Compound  Space group  System  Method  Remark  Result  measured
Ag3VTe4  P-43m  -  GGA-PBEsol  -  bulk modulus 22 GPa  -
HgZrS2  R-3m, No. 166  Hg(Zr)^0 defect, supercell of 28 atoms  HSE  -  theoretical widest gap near the Fermi level 0.738 eV; theoretical gap between filled and empty levels 0.738 eV  -
Zn2Cu2Au2Pd  -  thin (001)-oriented layer, ≈12-Å-thick layer, indices in the ordered crystal's lattice basis  SG4  -  work function 4.48 eV  -
D03-ordered triiron aluminide  -  Nb(Fe) defect (next to 4 Al and 4 Fe), site fraction 1/24  TM  -  density of states within about 0.4 eV of the Fermi level 0.936 states/eV per atom; spin polarisation near the Fermi level -31.24 %; net spin moment of the cell 44.97 μB; largest spin moment on one atom 2.325 μB  -
Mo2NbC3  P-62c, No. 190  -  OFR2  -  density of states within about 0.4 eV of the Fermi level 0.464 states/eV per atom; energy of mixing from MoC and NbC in the P-6m2 structure 1.555 meV/atom  -
NiAs-type barium oxide  P63/mmc, No. 194  (11-20) facet, thickness t = 3.7 Å  HSE  -  mean distance to the nearest neighbour 2.524 Å; distance between the film's outermost nuclei 1.972 Å; shortest distance between two atoms 2.524 Å  -
ordered Rb0.5K0.5SbS2  C2, No. 5  (100) facet, thickness t = 11.4 Å  r²SCAN+D3(BJ)  -  ionization energy 4.97 eV  -
Bi4Pd8AgY3  I4/mmm, No. 139  -  r²SCAN  -  density of states within about 0.4 eV of the Fermi level 0.442 states/eV per atom; energy of mixing from YPd2Bi and AgPd2Bi in the P4/mmm structure 12.00 meV/atom  -
Au2AgIn2Sn  P-4m2  Pd substituting for Sn, 1 in 4  r²SCAN  -  lattice constant a 4.516 Å; lattice constant c 6.642 Å; mean distance from the doped site to its 10 nearest neighbours 3.015 Å; change in volume per atom -2.532 %  -
BiLuO4  C2/c, No. 15  -  SevenNet-l3i5 (machine-learned potential)  -  volume 13.0 Å³/atom  -
TaSn2S3Se3  P3m1  -  DFT-LDA  -  density of states within about 0.4 eV of the Fermi level 0.249 states/eV per atom  -
PuOF  P4/nmm  -  GGA-PBEsol  -  bulk modulus 131 GPa  -
InAl2P2As  -  (100) film, about 8 Å thick (on the ordered crystal's own axes), with N for the outermost As  sX-LDA  -  electron affinity 4.88 eV  -
Sn2Ru2Mg  P4/mbm, No. 127  -  optB88-vdW  doubtful: it includes the strain energy of another functional's geometry  formation energy 0.11 eV/atom  -
Ni3CoHf2Si4  P-4m2, No. 115  V(Hf)^0 defect, supercell size: 40 atoms, reference: pure elements  r²SCAN  -  formation energy 4.09 eV  -
FeNi3  P4/mmm, No. 123  (110) facet, thickness t = 3.5 Å  BEEF-vdW  -  density of states within about 0.2 eV of the Fermi level 1.328 states/eV per atom; spin polarisation near the Fermi level -72.60 %; largest spin moment on one atom 2.955 μB  -
Pb3STeSe  C2/m  -  GGA-PBEsol  -  volume 29.0 Å³/atom  -
Co2La2Mg  Immm, No. 71  (010) facet, thickness t = 5.7 Å  rMS-RPBEl  -  work function 3.24 eV  -
Zn2Ni6Ge  P-62m, No. 189  Ge(Ni)^0 defect (12-fold site), supercell of 27 atoms  SOGGA  -  density of states within about 0.4 eV of the Fermi level 0.796 states/eV per atom  -
SnPd2Ti2  R-3m, No. 166  -  GGA-PBEsol  -  elastic constant C13 95.12 GPa; elastic constant C33 242.3 GPa; elastic constant C44 32.10 GPa; largest spin moment on one atom 0.566 μB; Poisson's ratio (Hill average) 0.414; longitudinal speed of sound in a polycrystal 4.613 km/s  -
InPt2Sc  -  thin (110)-oriented layer, t ≈ 9 Å, outermost In atoms replaced with Mg  HSE  doubtful  density of states within about 0.2 eV of the Fermi level 0.434 states/eV per atom  -
Tl2LaRbBr6  R3, No. 146  Cs(Rb) defect, site fraction 1/4  HSE  doubtful: it includes the strain energy of another functional's geometry  substitution energy -0.07 eV  -
Sn2AuCo3  P-3m1, No. 164  -  GGA-PBEsol  -  formation energy 0.05 eV/atom  -
TaCoTe2  P21/c  sheet, 2 layers  DFT-LDA  -  work function 4.56 eV  -
Ni6Pd2Fe  C2/m, No. 12  (010) facet, thickness t = 3.6 Å  HSE  -  theoretical band gap 0.00 eV  -
Ti2CeO6  P-31m, No. 162  -  DD-RSH-CAM  -  theoretical widest gap near the Fermi level 5.096 eV; theoretical gap between filled and empty levels 5.096 eV  Ti2CeO6 (C2/m): band gap = 2.7 eV
Al2Ga4P3Sb3  Pm, No. 6  Si(Ga) defect (next to 1 P and 3 Sb), site fraction 1/8  DFT-LDA  -  theoretical gap between filled and empty levels 0.000 eV  -
magnesium orthovanadate (Mg3V2O8)  Cmce, No. 64  -  r²SCAN  -  theoretical widest gap near the Fermi level 3.651 eV; theoretical gap between filled and empty levels 3.651 eV  optical gap = 3.85 eV (fundamental absorption boundary, optical absorption)
VWS4  Cm, No. 8  two-dimensional crystal, 2-layer-thick film  rev-vdW-DF2  -  cleavage energy 0.44 J/m2  -
ordered Ba0.5Sr1.5LaO3  C2, No. 5  -  r²SCAN  -  density 6.051 g/cm³; mean distance to the nearest neighbour 2.519 Å; lattice constant a 6.383 Å; lattice constant b 11.07 Å; lattice constant c 6.373 Å; β of the conventional cell 109.4 °  -
Ga4ZnBa2Ge3  P-4m2, No. 115  Ge(Ga)^0 defect (site 3 of 3), supercell of 30 atoms  GGA-PBEsol  -  density of states within about 0.4 eV of the Fermi level 0.311 states/eV per atom  -
InZr3  -  thin (0001)-oriented layer, t ≈ 10 Å, outermost In atoms replaced with Pb  v2-sregTM  -  work function 4.19 eV  -